Relaxed structures from a DFT study of interstitial O at the P core of the 30° Shockley partial in InP (F-43m)

They can include metastable forms and reference structures, such as a clean host or a free molecule. Learned potentials proposed many of the starting structures, and made any amorphous part.

The defect in the dipole's cell (In288OP288, charge -2), relaxed in r2SCAN:
577
Lattice="22.3452 -20.4671 0.9988 21.172 20.4671 -0.9253 0 0 16.707" pbc="T T T"
P 13 9.776 -0.41
In 27.557 7.226 -0.25
In 15.427 10.623 -0.277
In 29.917 10.655 -0.326
P 17.904 6.386 -0.236
P 25.152 6.377 -0.194
In 20.32 7.227 -0.194
P 20.29 9.783 -0.204
P 27.522 9.779 -0.245
In 22.703 10.631 -0.194
P 15.459 13.187 -0.246
In 17.883 14.039 -0.163
In 25.109 14.039 -0.172
P 22.7 13.185 -0.146
P 17.946 16.596 -0.065
P 25.119 16.588 -0.073
In 20.368 17.467 -0.034
In 13.563 -3.065 0.245
In 27.994 -2.984 0.227
P 32.971 -3.743 0.367
In 11.19 -6.569 0.482
In 32.946 -6.325 0.481
P 11.241 -4.062 0.521
P 8.745 -7.276 0.649
In 6.339 -2.996 0.825
In 35.41 -2.927 0.853
P 42.906 -0.441 1.124
In 4.011 0.452 1.095
P 6.326 -0.463 1.171
In 40.527 0.428 1.18
P 35.609 -0.395 1.286
P 4.397 2.992 1.284
In 6.875 3.776 1.384
In 35.923 3.888 1.527
P 6.926 6.351 1.453
P 35.969 6.438 1.566
In 9.369 7.171 1.597
P 11.89 2.889 1.707
P 33.517 3.129 1.695
P 14.242 6.367 1.747
In 31.148 7.287 1.71
P 31.136 9.828 1.742
In 11.789 10.664 1.657
P 9.9 -0.689 1.801
In 14.297 3.802 1.821
P 28.765 6.384 1.833
In 16.663 7.219 1.84
P 16.651 9.779 1.82
P 19.203 2.979 1.936
In 28.828 3.826 1.891
P 21.536 6.38 1.9
In 23.946 7.227 1.895
P 23.91 9.781 1.891
In 19.071 10.628 1.882
In 26.319 10.632 1.852
P 19.084 13.185 1.927
P 26.311 13.181 1.898
P 31.259 -0.455 1.978
In 12.219 0.363 2.036
P 26.43 2.968 1.955
In 21.61 3.826 1.958
In 21.5 14.041 1.951
In 23.951 17.469 2.036
P 17.009 -0.437 2.107
P 24.178 -0.444 2.098
In 19.387 0.429 2.089
In 26.576 0.414 2.066
P 21.54 16.596 2.05
P 21.932 -3.839 2.246
P 19.514 -17.48 2.31
In 21.925 -16.617 2.271
P 22.002 -14.058 2.345
P 19.585 -7.238 2.345
In 21.996 -6.394 2.33
P 29.229 -3.844 2.35
In 17.124 -2.99 2.258
In 24.343 -2.996 2.259
In 33.5 0.663 2.337
In 17.2 -13.192 2.403
In 24.423 -13.214 2.357
P 24.445 -10.652 2.375
P 17.203 -10.639 2.425
In 19.611 -9.793 2.373
In 26.871 -9.821 2.43
P 26.857 -7.258 2.383
In 14.771 -6.421 2.419
P 14.746 -3.871 2.351
In 31.647 -2.954 2.392
In 29.278 -6.403 2.456
P 31.728 -10.708 2.554
In 12.393 -9.86 2.552
P 12.394 -7.33 2.571
P 34.158 -7.224 2.597
In 9.981 -3.153 2.55
In 7.543 -6.427 2.758
In 36.591 -6.403 2.83
P 7.555 -3.891 2.853
P 36.647 -3.842 2.926
In 39.094 -3.01 3.032
P 2.853 -0.443 3.157
In 7.862 0.32 3.172
In 0.5 0.442 3.192
P 39.348 -0.46 3.257
In 36.962 0.373 3.362
P 8.146 2.886 3.46
P 37.089 2.958 3.581
P 10.588 6.295 3.713
In 34.777 7.274 3.676
In 10.602 3.699 3.757
In 32.379 3.991 3.812
P 32.346 6.518 3.804
In 12.998 7.202 3.819
P 13.005 9.781 3.763
In 29.928 10.659 3.846
P 15.55 2.973 3.94
P 17.898 6.38 3.939
In 27.56 7.238 3.924
P 27.528 9.789 3.93
In 15.428 10.632 3.899
P 15.451 13.197 3.93
P 30.036 2.968 3.966
In 17.963 3.822 4.005
In 25.221 3.823 4.036
P 25.157 6.379 3.981
In 20.314 7.224 3.982
P 20.29 9.781 3.971
In 22.704 10.634 3.983
P 22.711 13.189 4.027
In 17.877 14.04 4.019
In 25.122 14.052 3.999
In 15.736 0.42 4.146
In 30.12 0.388 4.106
P 22.822 2.97 4.056
P 17.931 16.597 4.127
P 25.162 16.601 4.087
P 13.363 -0.456 4.183
P 27.733 -0.455 4.19
P 20.582 -0.435 4.189
In 22.974 0.417 4.178
In 20.354 17.465 4.152
In 20.72 -2.987 4.328
P 23.112 -17.471 4.358
In 18.308 -16.628 4.409
In 25.547 -16.617 4.375
P 25.628 -14.057 4.45
In 20.796 -13.21 4.44
P 23.209 -7.246 4.427
In 18.378 -6.391 4.436
P 25.565 -3.852 4.368
P 18.322 -3.838 4.359
In 13.499 -3.003 4.407
In 27.982 -2.998 4.412
P 18.387 -14.065 4.48
In 28.07 -13.248 4.535
P 28.095 -10.674 4.527
P 20.813 -10.649 4.462
In 16 -9.794 4.525
In 23.229 -9.805 4.46
P 15.978 -7.245 4.509
In 25.629 -6.409 4.458
P 32.982 -3.734 4.541
P 13.602 -10.654 4.637
In 30.521 -9.816 4.623
P 30.531 -7.236 4.561
In 11.165 -6.454 4.639
P 11.148 -3.924 4.649
In 32.948 -6.32 4.656
P 8.75 -7.268 4.822
In 6.393 -2.961 4.971
In 35.447 -2.973 5.026
In 33.583 0.656 5.135
P 6.523 -0.429 5.217
In 4.164 0.423 5.191
P 42.84 -0.443 5.341
In 40.462 0.427 5.398
P 4.426 2.98 5.446
P 35.823 -0.474 5.494
In 6.908 3.735 5.551
P 6.94 6.326 5.62
In 35.947 3.897 5.687
P 35.978 6.445 5.752
In 9.367 7.182 5.777
In 11.792 10.664 5.831
P 9.778 -0.587 5.855
P 11.889 2.904 5.891
P 33.56 3.106 5.87
P 14.247 6.375 5.927
In 31.144 7.308 5.912
P 31.134 9.846 5.928
In 14.287 3.807 6.003
In 28.818 3.836 6.033
P 28.763 6.394 6.007
In 16.667 7.223 6.016
P 16.656 9.785 5.993
In 26.321 10.638 6.027
P 19.197 2.978 6.11
P 26.424 2.97 6.128
In 21.606 3.822 6.135
P 21.535 6.379 6.075
In 23.945 7.228 6.069
P 23.913 9.782 6.066
In 19.077 10.63 6.058
P 19.096 13.188 6.1
P 26.316 13.188 6.072
In 21.512 14.047 6.122
P 31.463 -0.384 6.182
P 21.567 16.602 6.217
In 23.983 17.477 6.192
P 16.958 -0.428 6.251
P 24.157 -0.448 6.286
In 12.059 0.341 6.257
In 19.349 0.426 6.252
In 26.543 0.416 6.264
P 21.929 -3.841 6.431
In 17.09 -2.979 6.429
In 24.339 -2.999 6.441
P 19.5 -17.48 6.489
In 21.914 -16.616 6.452
P 21.999 -14.057 6.524
In 24.42 -13.208 6.536
P 19.585 -7.237 6.529
In 21.995 -6.396 6.511
P 14.702 -3.839 6.51
P 29.257 -3.822 6.523
In 17.207 -13.186 6.581
P 17.205 -10.634 6.609
P 24.448 -10.646 6.551
In 19.613 -9.792 6.555
In 26.875 -9.812 6.602
P 26.868 -7.248 6.557
In 14.753 -6.389 6.591
In 29.291 -6.387 6.629
In 31.676 -2.909 6.568
P 31.728 -10.701 6.729
In 12.38 -9.809 6.726
P 12.365 -7.27 6.728
In 9.932 -2.945 6.723
P 34.157 -7.225 6.772
In 7.546 -6.403 6.925
In 36.59 -6.407 7.019
P 7.556 -3.872 7.026
P 36.636 -3.848 7.133
In 39.075 -2.997 7.222
P 2.942 -0.431 7.266
In 0.571 0.437 7.333
In 7.992 0.312 7.392
P 39.283 -0.444 7.486
In 36.899 0.454 7.617
P 8.147 2.903 7.663
P 37.091 3.008 7.771
In 10.592 3.731 7.917
P 10.591 6.322 7.893
In 34.764 7.287 7.852
P 13.011 9.794 7.941
In 32.364 3.911 7.961
P 32.355 6.463 7.972
In 13.004 7.217 7.994
In 29.921 10.68 8.023
P 15.554 2.981 8.116
P 29.999 3.003 8.132
P 17.902 6.387 8.116
In 27.559 7.236 8.103
P 20.294 9.786 8.149
P 27.527 9.79 8.107
In 15.437 10.633 8.075
P 15.466 13.195 8.107
In 30.175 0.455 8.211
P 22.824 2.97 8.232
In 17.964 3.829 8.18
In 25.227 3.825 8.214
P 25.155 6.381 8.159
In 20.318 7.229 8.158
In 22.708 10.639 8.158
P 22.714 13.194 8.204
In 17.891 14.043 8.19
In 25.125 14.058 8.171
P 27.784 -0.437 8.338
In 15.724 0.428 8.314
P 17.958 16.599 8.29
P 25.161 16.608 8.265
In 20.384 17.467 8.321
P 13.352 -0.435 8.359
P 20.553 -0.434 8.358
In 22.95 0.416 8.359
P 23.129 -17.472 8.524
In 25.565 -16.622 8.531
P 18.297 -3.832 8.529
P 25.58 -3.844 8.542
In 20.701 -2.986 8.503
In 18.323 -16.617 8.594
P 25.635 -14.06 8.619
In 20.803 -13.206 8.62
P 20.822 -10.647 8.639
In 23.237 -9.801 8.637
P 23.219 -7.243 8.603
In 18.363 -6.386 8.612
In 25.638 -6.403 8.633
In 13.472 -2.978 8.586
In 27.997 -2.984 8.582
P 18.394 -14.058 8.659
In 28.075 -13.245 8.69
P 28.096 -10.672 8.696
In 15.988 -9.785 8.7
P 15.958 -7.232 8.681
P 30.529 -7.233 8.738
P 32.97 -3.743 8.72
P 13.581 -10.627 8.813
In 30.52 -9.81 8.796
In 11.148 -6.399 8.809
In 32.947 -6.324 8.832
P 11.109 -3.869 8.799
P 8.745 -7.25 8.994
In 6.394 -2.963 9.138
In 35.409 -2.928 9.208
P 6.512 -0.417 9.357
In 4.154 0.44 9.353
P 42.92 -0.443 9.496
In 40.539 0.426 9.545
P 35.605 -0.397 9.646
P 4.427 2.994 9.621
In 6.897 3.791 9.711
P 6.935 6.368 9.794
In 35.923 3.889 9.881
P 35.972 6.438 9.92
P 33.518 3.13 10.049
In 9.368 7.204 9.954
In 11.796 10.675 10.008
P 11.896 2.937 10.051
P 14.254 6.387 10.103
In 31.15 7.308 10.064
P 31.133 9.853 10.096
P 9.783 -0.551 10.156
In 14.3 3.822 10.177
In 28.83 3.835 10.244
P 28.769 6.396 10.186
In 16.674 7.231 10.194
In 23.946 7.231 10.247
P 16.662 9.791 10.173
P 23.914 9.786 10.243
In 19.082 10.638 10.236
In 26.321 10.642 10.202
P 26.313 13.192 10.249
P 31.259 -0.455 10.331
P 19.199 2.98 10.283
P 26.433 2.972 10.307
In 21.607 3.825 10.309
P 21.537 6.381 10.251
P 19.099 13.196 10.28
In 21.517 14.052 10.301
P 16.943 -0.425 10.425
P 24.18 -0.443 10.447
In 12.065 0.388 10.417
In 19.339 0.426 10.43
In 26.577 0.417 10.417
P 21.575 16.608 10.402
In 23.995 17.479 10.375
In 21.933 -16.62 10.622
P 21.933 -3.839 10.596
In 17.075 -2.977 10.607
In 24.344 -2.995 10.611
P 19.521 -17.481 10.664
P 22.008 -14.061 10.699
In 24.428 -13.214 10.709
P 24.449 -10.653 10.728
In 19.614 -9.793 10.726
P 26.86 -7.257 10.734
P 19.588 -7.238 10.695
In 21.998 -6.394 10.682
P 14.678 -3.828 10.69
P 29.232 -3.845 10.704
In 31.649 -2.953 10.745
In 33.498 0.664 10.692
In 17.203 -13.19 10.756
P 17.207 -10.638 10.774
In 26.875 -9.82 10.775
In 14.74 -6.379 10.768
In 29.281 -6.404 10.809
P 31.73 -10.683 10.906
In 12.365 -9.761 10.906
P 12.331 -7.206 10.921
P 34.162 -7.215 10.949
In 9.919 -2.934 10.899
In 7.542 -6.407 11.098
In 36.597 -6.397 11.182
P 7.557 -3.875 11.196
P 36.653 -3.838 11.279
In 39.101 -3.009 11.384
P 2.98 -0.428 11.458
In 0.593 0.433 11.528
In 7.884 0.414 11.46
P 39.351 -0.46 11.615
In 36.965 0.372 11.717
P 8.129 2.961 11.829
P 37.094 2.956 11.932
In 34.772 7.29 12.014
In 10.598 3.753 12.068
P 10.59 6.338 12.07
P 13.011 9.801 12.117
In 32.379 3.996 12.164
P 32.346 6.524 12.154
In 13.007 7.226 12.168
In 15.436 10.645 12.25
In 29.931 10.681 12.202
P 15.563 2.985 12.292
P 30.037 2.971 12.318
P 17.905 6.387 12.294
P 25.159 6.383 12.333
In 20.321 7.23 12.335
In 27.563 7.248 12.276
P 20.297 9.788 12.325
P 27.531 9.802 12.283
In 22.71 10.64 12.335
P 15.459 13.208 12.283
P 22.822 2.972 12.407
In 17.976 3.828 12.357
In 25.222 3.826 12.387
P 22.718 13.197 12.382
In 17.886 14.047 12.37
In 25.13 14.058 12.353
P 27.733 -0.454 12.542
P 13.334 -0.449 12.528
P 20.573 -0.434 12.518
In 15.73 0.429 12.497
In 22.968 0.418 12.52
In 30.12 0.39 12.458
P 17.945 16.604 12.478
P 25.175 16.614 12.453
In 20.37 17.469 12.497
P 23.132 -17.474 12.705
In 25.563 -16.622 12.708
P 25.568 -3.853 12.719
P 18.312 -3.836 12.687
In 20.713 -2.986 12.67
In 18.314 -16.63 12.76
P 18.392 -14.067 12.83
P 25.636 -14.06 12.8
In 20.801 -13.212 12.792
P 20.818 -10.651 12.812
In 23.234 -9.806 12.812
P 15.972 -7.242 12.836
P 23.213 -7.247 12.778
In 18.373 -6.39 12.779
In 25.633 -6.41 12.811
In 13.479 -2.992 12.791
In 27.984 -2.998 12.765
In 28.071 -13.23 12.872
P 28.097 -10.66 12.878
In 16 -9.791 12.866
P 30.533 -7.231 12.918
P 32.984 -3.732 12.895
P 13.595 -10.632 12.957
In 30.524 -9.809 12.982
In 11.12 -6.334 13.025
In 32.951 -6.317 13.01
P 11.064 -3.758 13.053
P 8.738 -7.239 13.18
In 6.421 -2.999 13.321
In 35.448 -2.971 13.379
P 6.612 -0.442 13.523
In 4.213 0.433 13.545
In 33.581 0.658 13.488
P 42.883 -0.438 13.665
In 40.493 0.427 13.739
P 35.82 -0.472 13.846
P 4.427 2.989 13.799
In 6.878 3.813 13.892
In 35.948 3.897 14.031
P 6.933 6.379 13.975
P 35.978 6.445 14.085
P 11.943 3.016 14.207
P 33.56 3.108 14.221
In 9.375 7.186 14.151
In 11.793 10.668 14.19
P 14.265 6.427 14.284
In 31.143 7.306 14.263
P 16.664 9.804 14.347
P 31.132 9.846 14.278
In 28.817 3.836 14.385
In 14.351 3.881 14.351
P 21.538 6.38 14.429
P 28.762 6.394 14.358
In 16.689 7.249 14.372
In 23.947 7.229 14.422
P 23.912 9.783 14.421
In 19.085 10.641 14.412
In 26.321 10.636 14.382
P 26.308 13.187 14.435
P 31.461 -0.384 14.535
P 19.204 2.979 14.464
P 26.423 2.97 14.48
In 21.611 3.825 14.489
P 19.099 13.196 14.454
In 21.514 14.052 14.477
P 16.985 -0.434 14.584
P 24.154 -0.449 14.63
In 19.373 0.426 14.594
In 26.541 0.416 14.614
P 21.565 16.607 14.573
In 23.979 17.481 14.552
In 12.456 0.562 14.666
P 19.51 -17.48 14.84
In 21.925 -16.621 14.799
P 14.73 -3.872 14.841
P 21.928 -3.841 14.772
In 17.112 -2.986 14.771
In 24.339 -2.999 14.789
P 22.004 -14.06 14.876
In 17.209 -13.189 14.927
In 24.424 -13.21 14.886
P 17.206 -10.636 14.949
P 24.45 -10.649 14.905
In 19.614 -9.793 14.902
P 19.585 -7.238 14.871
P 26.868 -7.247 14.913
In 14.765 -6.421 14.934
In 21.996 -6.395 14.859
P 29.257 -3.821 14.877
In 31.677 -2.909 14.922
In 26.876 -9.812 14.958
P 12.367 -7.279 15.043
In 29.291 -6.386 14.986
P 31.731 -10.697 15.09
In 12.38 -9.821 15.054
P 34.159 -7.221 15.128
In 7.538 -6.417 15.295
In 9.966 -3.098 15.296
In 36.592 -6.404 15.372
P 7.54 -3.873 15.419
P 36.639 -3.846 15.485
In 39.078 -2.994 15.569
P 2.971 -0.426 15.618
O 10.577 0.443 15.615
In 0.585 0.433 15.676
P 39.289 -0.441 15.819
In 7.434 0.407 15.801
In 36.903 0.457 15.962
P 8.062 2.908 15.994
P 37.091 3.012 16.119
P 10.573 6.247 16.249
In 34.768 7.266 16.191
P 9.673 -0.67 16.264
In 10.569 3.61 16.263
In 32.362 3.905 16.312
P 32.354 6.456 16.321
In 12.974 7.193 16.354
P 15.566 2.967 16.469
P 29.997 2.999 16.484
In 17.974 3.828 16.538
In 30.172 0.452 16.564
P 22.825 2.969 16.587
In 25.227 3.823 16.568
P 13.512 -0.512 16.734
P 20.567 -0.435 16.707
P 27.78 -0.438 16.69
In 15.855 0.415 16.698
In 22.961 0.415 16.709
P 23.126 -17.475 16.88
In 18.324 -16.616 16.943
In 25.556 -16.623 16.89
P 18.315 -3.839 16.872
P 25.576 -3.845 16.894
In 20.715 -2.987 16.851
P 18.391 -14.056 17.009
P 25.631 -14.061 16.974
In 20.801 -13.205 16.969
P 20.818 -10.646 16.99
In 15.994 -9.804 17.047
In 23.234 -9.801 16.989
P 15.972 -7.253 17.024
P 23.215 -7.242 16.955
In 18.373 -6.394 16.958
In 25.635 -6.403 16.987
In 28.067 -13.239 17.06
P 13.589 -10.653 17.137
P 28.094 -10.668 17.058
P 30.528 -7.235 17.095
In 30.521 -9.812 17.157
